DFT results

orthorhombic Mo2C(001) slab, 7.8 Å film | PBEsol | surface energy: 3.59 J/m2
FeNiGe2(010) slab in Pmn21, No. 31, 10.9 Å film | PBEsol (remark: doubtful) | surface energy: 2.57 J/m2
Ni2GeSi(010) slab in Pmc21, No. 26, 5.7 Å film | PBEsol | surface energy: 2.22 J/m2
β-Ga2O3(001) slab in C2/m, No. 12, 22.9 Å film | PBE | surface energy: 1.02 J/m2